First-principles data

formula	space group	method	bandgap difference (lowest direct − fundamental, DD-r2SCANH) [eV]
NaAs	P2_1/c	DD-r2SCANH with spin-orbit coupling	0.04
NaTlRe2O8	I-4	DD-r2SCANH with spin-orbit coupling	0.26